Computed values

Formula & Space group & System & Functional & Remark & Result \\
\hline
Ge2Ta2Ti & P4/mbm & (100) face, 6.7 Å film & HSE06 & doubtful: it includes the strain energy of another functional's geometry & γ_surf 2.69 J m-2 \\
MgS3Zn2 & Cmc21 & neutral O interstitial, 48-atom cell, from the pure elements & PBEsol & - & defect formation energy -0.81 eV \\